DFT results

| crystal | space group | system | functional | remark | result |
|---|---|---|---|---|---|
| zincblende BAs | - | Ge hopping between interstitial positions, net charge 0 | r2SCAN meta-GGA | - | 3D migration barrier 2.00 eV |
| Ca3Ge2P4 | P21/c | C-for-P substitution, Wyckoff site 4e at 0.04, 0.69, 0.22, growth conditions giving the lowest defect formation energy | r2SCAN with HSE06 band edges | further charges may be stable | E_f(q = +1, EF = E_VBM) 2.89 eV; E_f(q = 0, EF = E_VBM) 2.77 eV; E_f(q = -1, EF = E_VBM) 2.92 eV |
| Ba4Ru3O10 | Cmce | (021) surface, ending in Ru over Ba, from the bulk band edges | r2SCAN meta-GGA | - | ionization potential 3.57 eV |
| titanite-type CaAlTaO5 | - | Ti-for-Ta substitution | r2SCAN with HSE06 band edges | further charges may be stable | PL FWHM (300 K, electron capture, initial charge 0) 0.76 eV |
| Zn2TiO4 | Imma | (110) surface, a half layer of Zn termination above ZnTiO4, from the bulk band edges | HSE06 hybrid DFT | - | ionization potential 6.74 eV |
| wurtzite InP | - | (11-20) surface, InP termination above InP | r2SCAN+rVV10 | - | shift of the outer In atoms toward the vacuum, relative to the slab midplane -0.45 Å; shift of the outer P atoms toward the vacuum, relative to the slab midplane 0.20 Å |
| 4H-SiC | P63mc | As on Si's site next to Sc on Si's site | HSE06 hybrid DFT | - | pair binding energy for p-type limit, EF = Ev (positive means attraction) 0.12 eV; pair binding energy for EF = Ev + Eg/2 (positive means attraction) 0.39 eV; pair binding energy for n-type limit, EF = Ec (positive means attraction) 0.39 eV; pair binding energy for neutral pair from neutral constituents (positive means attraction) 3.06 eV |
| hexagonal La2O3 | P-3m1 | Ge on La's site next to Hf on La's site | HSE06 hybrid DFT | shallow levels aren't counted | maximum stable charge 2 e |
| Ho2ZnS4 | Pnma | (001) surface, Zn termination above a half layer of S, S and 4 Ho | r2SCAN meta-GGA | - | γ_surf 0.76 J/m^2 |
| CaAl2C2 | P-3m1 | neutral missing C atom, under carbon-rich conditions | r2SCAN meta-GGA | - | formation energy before relaxation 3.42 eV |
| diamond cubic Si | Fd-3m | Ge on Si's site next to interstitial F | HSE06 hybrid DFT | - | total magnetization for charge state q = +1 0 Bohr magnetons; total magnetization for charge state q = -1 0 Bohr magnetons |
| rutile SnO2 | P42/mnm | Ta-for-Sn substitution adjacent to a Sb-for-Sn substitution | PBE0 | - | pair binding energy for Sb_Sn^{•} + Ta_Sn^{•} ⇌ (Sb_Sn-Ta_Sn)^{••} (positive means attraction) -0.32 eV |
| wurtzite AlN | P63mc | Ga on Al's site next to interstitial N | HSE06 hybrid DFT | - | total magnetization for charge state q = +3 0 Bohr magnetons; total magnetization for charge state q = +2 1 Bohr magnetons; total magnetization for charge state q = +1 2 Bohr magnetons; total magnetization for charge state q = 0 1 Bohr magnetons; total magnetization for charge state q = -1 0 Bohr magnetons; total magnetization for charge state q = -3 0 Bohr magnetons |
| Al4SiC4 | P63mc | neutral Si vacancy, Si-rich | r2SCAN meta-GGA | - | ΔM_net 0.0 Bohr magnetons |
| Mg2GeSiN4 | Pmn21 | missing Mg atom | r2SCAN with HSE06 band edges | - | no. of unpaired electrons for defect charge +4 0.00; no. of unpaired electrons for defect charge +2 0.00; no. of unpaired electrons for defect charge 0 0.00; no. of unpaired electrons for defect charge -1 1; no. of unpaired electrons for defect charge -2 0.00 |
| tetragonal double perovskite Ba2YTaO6 | - | F-for-O substitution, site multiplicity 8, Wyckoff letter h, frac. coords 0.24 0.29 0 | r2SCAN with HSE06 band edges | further charges may be stable | transition level ε(0/+1) measured from the VBM 4.88 eV; transition level ε(0/+1) measured down from the CBM 0.18 eV |